NbNi2 (space group I4/mmm) was studied in HSEsol, where its electronic density of states near the Fermi level (within about 0.2 eV) equals 0.349 states/eV per atom and its average Fermi velocity equals 5.411 10⁵ m/s.
A freestanding sheet of Nb₃Te₂ (space group I4/mmm) (1 layer) was studied in HSE06+D3(BJ), where its electronic density of states near the Fermi level (within about 0.2 eV) equals 0.329 states/eV per atom.
Within MS-PBEl, the (001) surface of Hf8Al (space group I4/mmm) (4.3 Å film) is found to have an electronic density of states near the Fermi level (within about 0.2 eV) of 0.944 states/eV per atom.
A (100)-oriented surface of AuNiSn₂ (space group Pmmn) (7.7 Å film) was studied in r2SCAN, where its electronic density of states near the Fermi level (within about 0.2 eV) equals 0.518 states/eV per atom.
The (100) surface of VWRu (space group P4/nmm) (4.5 Å film) was studied in rev-vdW-DF2, where its electronic density of states near the Fermi level (within about 0.2 eV) equals 0.890 states/eV per atom, its DOS spin polarization near EF equals 19.83 % and its largest local magnetic moment (spin contribution) equals 0.746 μB.
The (100) surface of CaTaIr (space group P4/nmm) (11.1 Å film) was studied in r2SCAN, where its electronic density of states near the Fermi level (within about 0.2 eV) equals 0.846 states/eV per atom.
The (001) surface of CrAg8 (space group I4/mmm) (8.1 Å film) was studied in r2SCAN (remark: doubtful), where its electronic density of states near the Fermi level (within about 0.2 eV) equals 0.320 states/eV per atom and its DOS spin polarization near EF equals 8.57 %.
A (100)-oriented surface of AlCu₄ (space group I4/m) (8.6 Å film) was studied in PBEsol, where its electronic density of states near the Fermi level (within about 0.2 eV) equals 0.268 states/eV per atom.
A (001) film of Au5Cu4 (about 7 Å thick, with Zn for the outermost Au) was studied in HSE06 (remark: doubtful), where its electronic density of states near the Fermi level (within about 0.2 eV) equals 0.312 states/eV per atom.
InSSc₂ (space group R3m) was studied in PBEsol, where its electronic density of states near the Fermi level (within about 0.2 eV) equals 0.540 states/eV per atom, its average Fermi velocity equals 3.583 10⁵ m/s, its GH equals 47.18 GPa, its E_VRH equals 118.5 GPa, its elastic stiffness constant C11 equals 133.7 GPa and its elastic stiffness constant C12 equals 44.28 GPa.
Within r2SCAN+rVV10, the (010) surface of LaY5Sb6 (space group C2/m) (6.5 Å film) is found to have an electronic density of states near the Fermi level (within about 0.2 eV) of 0.461 states/eV per atom.
Within r2SCAN+rVV10+SOC, the (11-20) surface of VHfNbC3 (space group P3m1) (7.8 Å film) is found to have an electronic density of states near the Fermi level (within about 0.2 eV) of 0.362 states/eV per atom.